r2SCAN ΔSCF on r2SCAN+rVV10 geometries run on adsorbate-free Cu(100), surface Cu atom (bonded to 8 Cu, and to O of the adsorbate; 0.1 Å above the adsorbate-free surface's top heavy atom; one of 4 alike) beside intact adsorbed O3, coverage 0.99 × 10¹⁴ cm⁻² (remark: at best metastable, as a reacted form is lower) finished: Cu 2p3/2 BE (vs. EF, one-point calibration to experiment) = 932.30 eV, Cu 2p3/2 chemical shift referenced to the substrate's own Cu 2p3/2 line = -0.51 eV, initial-state Cu 2p3/2 chemical shift referenced to the substrate signal = -0.52 eV, final-state (screening) contribution to the Cu 2p3/2 binding energy shift from the substrate line = 0.01 eV